the gas-phase protolysis Ir(acac)(cod) + N2H4 → Ir(NH2NH)(cod) + Hacac (Hacac: acetylacetone (enol), acac: acetylacetonate, cod: 1,5-cyclooctadiene) was studied in ωB97M-V//ωB97X-D3(BJ) (remark: this method missed its lab check on transition metals' reaction enthalpies), where its heat of reaction ΔH at 298 K equals 108.9 kJ mol⁻¹, its ΔG_rxn (100 °C, 1 bar) equals 98.9 kJ mol⁻¹, its ΔG_rxn (200 °C, 1 bar) equals 95.7 kJ mol⁻¹, its ΔG_rxn (300 °C, 1 bar) equals 92.4 kJ mol⁻¹ and its ΔG_rxn (400 °C, 1 bar) equals 89.0 kJ mol⁻¹.